First-principles data

Formula  Symmetry  System  Method  Remark  Result
Ta2PtAl3  P63/mmc  -  EAM (force field)  doubtful: it relaxed to a cell whose proportions differ from the given one's by over 8%  bulk modulus B0 134 GPa
Pb7Sn3  C2/m, monoclinic  ε_biax = -1% in the (001) plane  PET-OMAD-S (machine-learned potential)  -  E(ε) − E(0) 0.785 meV atom⁻¹; direction-averaged in-plane stress σip (positive for tension) -0.432 GPa
Cd3Zn2Al  Cmmm, orthorhombic  -  GGA-PBEsol  without LO-TO splitting  ω_max(Γ) 192 cm-1
Na3Ca3P2Sb  P-62m, hexagonal  -  r²SCAN  doubtful  mean clamped-ion dielectric constant 7.525; long-wavelength refractive index n∞ averaged over polarisation directions 2.743